Calculated properties

r²SCAN+rVV10 run on Pm-3m MgPd(110)/Pa-3 PtP2(110) interface finished: minimum atom–atom distance between film and substrate = 2.32 Å, potential step due to the interface dipole = -1.01 eV